DFT results

formula, space group, system, theory, remark, surface energy [J/m²]
Ga3Mo3Ge2As(20-1), C2, -, r2SCAN+rVV10, -, 1.79
Li4(C2)(CN2), P4/mmm, (201) surface, r²SCAN, perhaps lowered by a distortion, 0.35
Li2Na3KSb2(01-15), R-3m, -, r2SCAN+rVV10, -, 0.41
Pd2Ni14B(112), I4/mmm, -, r²SCAN, -, 2.11
Y2ZnAl3, Fmmm, (111) surface, r²SCAN, -, 1.20
W4VGe2Si(321), I4/mcm, -, r²SCAN, -, 2.10
In2Sr4N(100), I4_1/amd, -, r²SCAN, -, 0.63
ReW3Zr2(10-17), R-3m, -, r²SCAN, -, 3.26
IrNiTbAs2(100), P4/nmm, no spin, r²SCAN, -, 1.08
Mg2WMoN4, P-6m2, (11-24) surface, r²SCAN, -, 3.14
Bi3Rh(110), Im-3, -, r2SCAN+rVV10, -, 0.95
C8O15Te(01-12), R3, -, r²SCAN, -, 0.04